We ran PBEsol on YTaCu₂Si₄ [#99] and found that its energy of formation is -0.44 eV/atom. We ran PW91 on HfWN₂ [#123] (remark: doubtful: it includes the strain energy of another functional's geometry) and found that its energy of formation is -0.94 eV/atom.